TiCr3Mn2B4 (Amm2), double counting: fixed, bands: r2scan, kelvin: 600, wavelength: 5000 | r²SCAN+DMFT at 600 K with a fixed double counting, paramagnetic, from the conductivity under 0.5 eV | effective plasma frequency ωp from the DMFT optical spectral weight below 0.5 eV: 4.56 eV
BeFe4Dy (#191) | r²SCAN+DMFT at 600 K with a fixed double counting, paramagnetic, from the conductivity under 0.5 eV | effective plasma frequency ωp from the DMFT optical spectral weight below 0.5 eV: 4.45 eV
CrGdB4 (#55), double counting: fixed, kelvin: 600, wavelength: 633 | r²SCAN+DMFT at 600 K with a fixed double counting, paramagnetic, from the conductivity under 0.5 eV | effective plasma frequency ωp from the DMFT optical spectral weight below 0.5 eV: 1.78 eV
4H-NbSe2 (P-6m2), double counting: fixed, kelvin: 600, wavelength: 633 | r²SCAN+DMFT at 600 K with no U on the anions and a fixed double counting, paramagnetic, from the conductivity under 0.5 eV | effective plasma frequency ωp from the DMFT optical spectral weight below 0.5 eV: 2.54 eV
Co3Mn2Si (#194), double counting: fixed, bands: r2scan, kelvin: 600, wavelength: 5000 | r²SCAN+DMFT at 600 K with a fixed double counting, paramagnetic, from the conductivity under 0.5 eV | effective plasma frequency ωp from the DMFT optical spectral weight below 0.5 eV: 4.47 eV
L12 Mn3Ge (#221), double counting: fixed, bands: r2scan, kelvin: 600, wavelength: 5000 | r²SCAN+DMFT at 600 K with a fixed double counting, paramagnetic, from the conductivity under 0.5 eV | effective plasma frequency ωp from the DMFT optical spectral weight below 0.5 eV: 3.66 eV
TlCo2Tb2 (#65) | r²SCAN+DMFT at 600 K with a fixed double counting, paramagnetic, from the conductivity under 0.5 eV | effective plasma frequency ωp from the DMFT optical spectral weight below 0.5 eV: 4.29 eV
GdCo12B6 (R-3m) | r²SCAN+DMFT at 600 K with a fixed double counting, paramagnetic, from the conductivity under 0.5 eV | effective plasma frequency ωp from the DMFT optical spectral weight below 0.5 eV: 4.23 eV
Ni3Co3Fe (#146), double counting: fixed, bands: r2scan, kelvin: 600, wavelength: 5000 | r²SCAN+DMFT at 600 K with a fixed double counting, paramagnetic, from the conductivity under 0.5 eV | effective plasma frequency ωp from the DMFT optical spectral weight below 0.5 eV: 6.02 eV
Ti3InN2 (#194), double counting: following, bands: r2scan, kelvin: 600, wavelength: 5000 | r²SCAN+DMFT at 600 K with no U on the anions, paramagnetic, from the conductivity under 0.5 eV | effective plasma frequency ωp from the DMFT optical spectral weight below 0.5 eV: 3.75 eV
monoclinic vanadium(III) oxide | r²SCAN+DMFT at 600 K with no U on the anions, paramagnetic, from the conductivity under 0.5 eV (remark: as a metal, which may be false) | effective plasma frequency ωp from the DMFT optical spectral weight below 0.5 eV: 2.74 eV
Fe3MnMg2 (#194), double counting: fixed, bands: r2scan, kelvin: 600, wavelength: 5000 | r²SCAN+DMFT at 600 K with a fixed double counting, paramagnetic, from the conductivity under 0.5 eV | effective plasma frequency ωp from the DMFT optical spectral weight below 0.5 eV: 4.32 eV
Fe4LaRbAs4 (#123) | r²SCAN+DMFT at 600 K with no U on the anions and a fixed double counting, paramagnetic, from the conductivity under 0.5 eV | effective plasma frequency ωp from the DMFT optical spectral weight below 0.5 eV: 2.76 eV
Co4Y3 (#71) | r²SCAN+DMFT at 600 K with a fixed double counting, paramagnetic, from the conductivity under 0.5 eV | effective plasma frequency ωp from the DMFT optical spectral weight below 0.5 eV: 3.26 eV
trititanium pentoxide (Ti3O5) (#12) | r²SCAN+DMFT at 600 K with no U on the anions, paramagnetic, from the conductivity under 0.5 eV | effective plasma frequency ωp from the DMFT optical spectral weight below 0.5 eV: 1.66 eV
Al2Co3Fe (#123), u: 0.1, j: 0.0, double counting: fixed, kelvin: 600, wavelength: 365 | r²SCAN+DMFT at 600 K with U = 0.1 eV, J = 0 eV and a fixed double counting, paramagnetic, from the conductivity under 0.5 eV | effective plasma frequency ωp from the DMFT optical spectral weight below 0.5 eV: 3.96 eV
Ti2ON (#123) | r²SCAN+DMFT at 600 K with no U on the anions, paramagnetic, from the conductivity under 0.5 eV | effective plasma frequency ωp from the DMFT optical spectral weight below 0.5 eV: 7.18 eV
V3Mn2O8 (#29), double counting: following, bands: pbesol, kelvin: 600, wavelength: 633 | PBEsol+DMFT at 600 K with no U on the anions, paramagnetic, from the conductivity under 0.5 eV (remark: as a metal, which may be false) | effective plasma frequency ωp from the DMFT optical spectral weight below 0.5 eV: 1.44 eV
NiMn2Te4 (Fd-3m), double counting: fixed, kelvin: 600, wavelength: 532 | r²SCAN+DMFT at 600 K with no U on the anions and a fixed double counting, paramagnetic, from the conductivity under 0.5 eV | effective plasma frequency ωp from the DMFT optical spectral weight below 0.5 eV: 3.34 eV
Ga3Co2Y (#63) | r²SCAN+DMFT at 600 K with a fixed double counting, paramagnetic, from the conductivity under 0.5 eV | effective plasma frequency ωp from the DMFT optical spectral weight below 0.5 eV: 4.04 eV
L12 MnNi3 (Pm-3m) | r²SCAN+DMFT at 600 K with a fixed double counting, paramagnetic, from the conductivity under 0.5 eV | effective plasma frequency ωp from the DMFT optical spectral weight below 0.5 eV: 4.82 eV
AlFe4Ge (#12) | r²SCAN+DMFT at 600 K with a fixed double counting, paramagnetic, from the conductivity under 0.5 eV | effective plasma frequency ωp from the DMFT optical spectral weight below 0.5 eV: 4.32 eV
Ti5ZrN4 (#12) | r²SCAN+DMFT at 600 K with no U on the anions, paramagnetic, from the conductivity under 0.5 eV | effective plasma frequency ωp from the DMFT optical spectral weight below 0.5 eV: 3.94 eV